Formula	Symmetry	System	Method	Remark	Substitution energy [eV]
Y3Ni6Al2	Im-3m	Zn substituting for Al, 1 in 8	DFT-PBEsol	-	0.52
orthorhombic InGaAs₂	Pmm2	P_{As} (next to 3 Ga and 1 In), substituted fraction x = 1/12	DFT-PBEsol	-	-0.05
orthorhombic Cd₃STe₂	Imm2	Cl_{S}, substituted fraction x = 1/5	hybrid DFT (HSE06)	-	0.87
2H-WSe₂	-	Li_{W}, substituted fraction x = 1/18	rVV10	doubtful	2.36
cubic AlN	F-43m	Ni_{Al}, substituted fraction x = 1/27	r2SCAN+rVV10	-	4.96
RhIrB2O6	R-3	Pb substituting for Ir, 1 in 4	SevenNet-l3i5 (machine-learned potential)	-	-1.30
trigonal Hf₂As	P31m	Sb_{As} (site 1 of 2), substituted fraction x = 1/9	optPBE-vdW	-	1.64
M-type GdTaO4	C2/c	Lu substituting for Gd, 1 in 4	DFT (r2SCAN)	-	-0.04